Ta2NbMoS8 (space group Pmm2) was studied in HSE06+D3(BJ), where its D(E) averaged from about 0.4 eV below to about 0.4 eV above E_F equals 0.375 states/eV per atom.
Within vdW-DF2, a neutral Mo vacancy (site 1 of 2) in Ta2Mo2S7Te (space group P3m1) (36-atom cell) is found to have a D(E) averaged from about 0.4 eV below to about 0.4 eV above E_F of 0.481 states/eV per atom.
The neutral nickel vacancy (next to 2 In, 6 Ni and 3 Sb) in Ni6In2BiSb (space group P-6m2) (periodic cell with 30 atoms) was studied in HSE12s, where its D(E) averaged from about 0.4 eV below to about 0.4 eV above E_F equals 0.397 states/eV per atom.
Within GGA-PBEsol, a neutral tin-on-rhodium antisite defect in LaIrRhSnP (space group P4/nmm) (periodic cell with 30 atoms) is found to have a D(E) averaged from about 0.4 eV below to about 0.4 eV above E_F of 0.469 states/eV per atom.
Within GGA-PBEsol, a neutral Al vacancy (site 1 of 6) in Al6N4PSb (space group Cm) (24-atom cell) (remark: doubtful: it relaxed to a cell whose proportions differ from the given one's by over 8%) is found to have a D(E) averaged from about 0.4 eV below to about 0.4 eV above E_F of 0.080 states/eV per atom.
In substituting for Sn in PdSnF6 (space group R-3) (1 in 4) was studied in r2SCAN meta-GGA, where its D(E) averaged from about 0.4 eV below to about 0.4 eV above E_F equals 0.430 states/eV per atom.
Within r2SCAN meta-GGA, Cr substituting for W in W2N3 (space group P63/mmc) (1 in 16) is found to have a D(E) averaged from about 0.4 eV below to about 0.4 eV above E_F of 0.375 states/eV per atom.
Within GFN1-xTB (tight binding), a neutral Cu interstitial in Si4C (space group Imm2) (30-atom cell) is found to have a D(E) averaged from about 0.4 eV below to about 0.4 eV above E_F of 0.131 states/eV per atom.
Hafnium at the yttrium position in MgY2Rh4P3 (space group C222) (1-in-6 replacement) was studied in HISS, where its D(E) averaged from about 0.4 eV below to about 0.4 eV above E_F equals 0.264 states/eV per atom.
Within r2SCAN meta-GGA, the neutral strontium vacancy (13-fold site) in Sr4Zn (space group I4/mmm) (periodic cell with 25 atoms) is found to have a D(E) averaged from about 0.4 eV below to about 0.4 eV above E_F of 1.119 states/eV per atom.
Nickel at the platinum position in PtPdF5 (space group C2/c) (1-in-4 replacement) was studied in r2SCAN+rVV10, where its D(E) averaged from about 0.4 eV below to about 0.4 eV above E_F equals 0.205 states/eV per atom, its spin polarization near E_F equals 2.22 %, its total spin moment per cell equals 1.998 μB and its largest single-site spin moment (m_max) equals 1.700 μB.
Co4Cu (space group I4/mmm) was studied in vdW-DF-cx, where its D(E) averaged from about 0.4 eV below to about 0.4 eV above E_F equals 1.162 states/eV per atom, its spin polarization near E_F equals -63.90 % and its largest single-site spin moment (m_max) equals 1.592 μB.